First-principles data

r2SCAN meta-GGA predicts that the Si_Al–Si_Al center in sapphire (alumina) (charge -2, C3 symmetry, atom: the defect's Si, with 3 O and 1 Si as neighbours) has an Einstein wavenumber ν̃_E in the stiffest direction with the remaining atoms held fixed of 680 cm-1, a middle principal Einstein frequency of the atom with the rest of the lattice held fixed of 680 cm-1 and a single-atom vibrational frequency in the softest direction with all other atoms frozen of 578 cm-1.
RPBE on rescaled r2SCAN geometries predicts that a free-standing (001) nanofilm (thickness 0.4 nm) of dimolybdenum nitride (I41/amd) (6 atomic layers, T = 300 K, current along the less conductive in-plane <100> axis) (remark: not checked against measurements) has a Sharvin conductance per width G_Sh/W at a Fermi-level offset of -0.1 eV of 1.19 G₀/nm.
r2SCAN+rVV10 on rev-vdW-DF2 geometries predicts that an ordered monolayer of the carboxylic acid C5H10O2 (R-COOH → RCOO* + H*, R = butyl, H* on a surface anion) on bare tetragonal SrTiO3(001), SrO-ended (3.3 molecules per nm², 1 per cell) (remark: not checked against measurements) has an average reaction energy per adsorbate (uncoated surface and gas as reference, negative = favourable) of -2.72 eV.
PBEsol on HSE06 geometries gives the F_O–V_Mg center in periclase (magnesium oxide) (charge +1, spin 1, about Cs symmetry, nucleus: Mg with 6 O at 2.00 to 2.24 Å, 4.8 Å from the atom with the most spin) (remark: HSE06, which gave the structure, may spread the hole too far) a ²⁵Mg nuclear quadrupole coupling constant of 1.81 MHz and an atomic spin population (Voronoi partitioning) of 0.005 electrons.